Relaxed structures from a DFT study of Fe in place of Ti paired with a vacancy of O at the 180° domain wall on (110) in tetragonal PbTiO3

They can include metastable forms and reference structures, such as a clean host or a free molecule. Learned potentials proposed many of the starting structures, and made any amorphous part.

The defect with the wall at one place (FeO131Pb44Ti43, charge +1, net moment 5 μB), relaxed in r2SCAN+rVV10:
219
Lattice="8.2658 5.5229 0 -8.2658 5.5229 0 -0.0016 2.7615 30.3827" pbc="T T T"
O -2.067 2.484 0.029
O 2.066 2.483 0.03
O -2.068 8.007 0.029
O 2.066 8.006 0.029
Pb -0.271 1.231 1.437
O -4.052 3.881 1.396
Ti -2.252 3.945 1.375
O 0.081 3.881 1.396
Ti 1.881 3.945 1.375
O 4.214 3.881 1.396
Pb -4.404 6.754 1.437
Pb -0.27 6.754 1.436
Pb 3.861 6.753 1.437
O 0.081 9.404 1.396
Ti -2.252 9.468 1.375
Ti 1.881 9.468 1.375
O -1.937 2.526 2.772
O 2.196 2.526 2.771
O -6.08 5.296 2.754
O -1.947 5.296 2.755
O 2.186 5.296 2.754
O 6.319 5.296 2.756
O -1.936 8.049 2.771
O 2.196 8.049 2.771
O 0.1 1.153 4.119
Pb -4.49 3.929 4.143
Pb -0.356 3.93 4.143
Pb 3.776 3.93 4.143
Ti -6.387 6.686 4.144
O -4.032 6.676 4.116
Ti -2.254 6.686 4.143
O 0.099 6.676 4.116
Ti 1.877 6.686 4.143
O 4.233 6.676 4.116
Ti 6.011 6.686 4.143
Pb -0.356 9.453 4.143
O -1.94 2.526 5.532
O 2.193 2.527 5.528
O -6.071 5.292 5.519
O -1.939 5.292 5.521
O 2.194 5.292 5.519
O 6.329 5.294 5.524
O -1.942 8.05 5.531
O 2.191 8.05 5.528
Pb -0.359 1.156 6.902
O -4.031 3.913 6.905
Ti -2.263 3.918 6.903
O 0.101 3.914 6.905
Ti 1.869 3.918 6.903
O 4.236 3.914 6.905
Pb -4.491 6.679 6.905
Pb -0.359 6.678 6.911
Pb 3.77 6.678 6.909
Ti -2.262 9.437 6.904
O 0.101 9.436 6.907
Ti 1.87 9.437 6.903
O -1.938 2.533 8.292
O 2.193 2.532 8.284
O -6.073 5.297 8.282
O -1.94 5.297 8.287
O 2.192 5.296 8.283
O 6.328 5.294 8.293
O -1.939 8.055 8.29
O 2.192 8.056 8.286
O 0.103 1.153 9.686
Pb -4.496 3.905 9.67
Pb -0.356 3.919 9.668
Pb 3.771 3.921 9.669
Ti -6.39 6.676 9.654
O -4.034 6.674 9.672
Ti -2.262 6.674 9.666
O 0.093 6.675 9.675
Ti 1.866 6.675 9.669
O 4.235 6.675 9.669
Ti 6.005 6.677 9.654
Pb -0.355 9.429 9.665
O 2.21 2.532 11.039
O -6.062 5.293 11.042
O 2.199 5.295 11.045
O 2.2 8.052 11.044
O -1.925 2.521 11.057
O -1.951 5.289 11.055
O 6.34 5.306 11.065
O -1.949 8.059 11.056
Ti -2.25 3.903 12.443
O 0.093 3.907 12.41
Pb -4.495 6.674 12.362
Pb -0.352 6.668 12.403
Pb 3.742 6.673 12.385
Pb 7.907 6.675 12.357
Ti -2.244 9.44 12.439
O 0.09 9.432 12.413
Ti 1.858 9.454 12.45
O -4.017 3.895 12.453
Ti 1.861 3.893 12.45
O -4.01 9.45 12.454
O -1.917 5.277 13.82
O 2.168 5.291 13.812
O -6.099 8.049 13.795
O -1.921 8.047 13.817
O 2.158 8.04 13.804
O 6.37 8.01 13.829
O 2.16 10.808 13.805
O -1.875 10.839 13.851
Pb -0.361 3.957 15.204
Pb 3.73 3.955 15.207
Fe -5.961 6.677 15.212
O -4.021 6.663 15.229
Ti -2.198 6.675 15.212
O 0.054 6.662 15.203
Ti 1.844 6.68 15.196
O 4.143 6.675 15.223
Ti 5.897 6.672 15.199
Pb -0.362 9.391 15.201
Pb 3.733 9.402 15.208
O -1.919 8.034 16.543
O 6.408 7.992 16.507
O -1.911 10.819 16.541
O -1.939 5.259 16.553
O 2.133 5.283 16.575
O -6.149 8.049 16.561
O 2.14 8.03 16.559
O 2.086 10.787 16.564
O -4.053 9.372 17.897
O 4.205 9.356 17.885
Ti -2.258 3.939 17.971
O 0.042 3.861 17.971
Ti 1.845 3.928 17.952
Pb -0.241 6.786 17.982
Pb 3.804 6.774 17.979
O 0.037 9.368 17.967
Ti -2.244 9.492 17.963
Ti 1.846 9.502 17.951
Pb -0.251 12.313 18.035
Pb -4.347 6.821 18.051
O -2.157 5.219 19.349
O -6.219 7.977 19.293
O -2.122 7.966 19.268
O 2.048 7.972 19.289
O 6.185 7.963 19.262
O 2.026 5.224 19.371
O 2.007 10.744 19.377
O -2.125 10.75 19.356
O -4.271 6.63 20.709
O -0.144 6.63 20.703
O 4.009 6.633 20.728
Ti -6.084 6.706 20.73
Ti -1.949 6.711 20.723
Ti 2.199 6.705 20.713
Ti 6.319 6.712 20.728
O -0.132 12.158 20.689
Pb 0.224 4.014 20.783
Pb -3.922 9.539 20.779
Pb 0.225 9.512 20.781
Pb 4.338 9.527 20.783
O -2.255 5.283 22.095
O 1.878 5.285 22.109
O -6.375 8.053 22.084
O -2.236 8.054 22.073
O 1.888 8.054 22.082
O 6.035 8.057 22.07
O -2.243 10.808 22.096
O 1.878 10.809 22.109
O -4.285 9.435 23.438
O 3.98 9.431 23.437
Ti -1.93 3.929 23.492
O -0.154 3.914 23.451
Ti 2.203 3.927 23.492
Pb -3.826 6.695 23.499
Pb 0.31 6.694 23.494
Pb 4.437 6.694 23.497
Ti -1.929 9.449 23.493
O -0.153 9.433 23.453
Ti 2.201 9.445 23.491
Pb 0.308 12.216 23.506
O -6.374 8.041 24.842
O -2.244 8.041 24.838
O 1.894 8.04 24.842
O 6.024 8.041 24.836
O -2.244 5.287 24.858
O 1.895 5.284 24.865
O -2.242 10.808 24.859
O 1.892 10.808 24.863
Pb 0.314 3.931 26.272
Ti -6.054 6.685 26.254
O -4.276 6.673 26.26
Ti -1.922 6.686 26.254
O -0.145 6.673 26.26
Ti 2.212 6.685 26.254
O 3.99 6.673 26.26
Ti 6.343 6.686 26.253
Pb -3.82 9.454 26.273
Pb 0.313 9.453 26.272
Pb 4.445 9.453 26.273
O -0.145 12.196 26.257
O -2.227 5.292 27.621
O 1.906 5.293 27.624
O -6.369 8.051 27.602
O -2.235 8.052 27.601
O 1.897 8.051 27.603
O 6.031 8.052 27.6
O -2.227 10.815 27.621
O 1.906 10.816 27.624
Ti -1.916 3.945 29.025
O -0.115 3.879 28.979
Pb -3.897 6.754 28.977
Pb 0.237 6.754 28.975
Pb 4.369 6.754 28.977
O -4.248 9.401 28.977
O -0.115 9.402 28.979
O 4.018 9.402 28.977
Ti -6.049 9.467 29.024
Ti -1.916 9.468 29.025
Ti 2.217 9.467 29.025
Pb 0.237 12.277 28.976
O -6.231 8.002 30.344
O -2.099 8.002 30.344
O 2.035 8.002 30.345
O 6.167 8.003 30.345
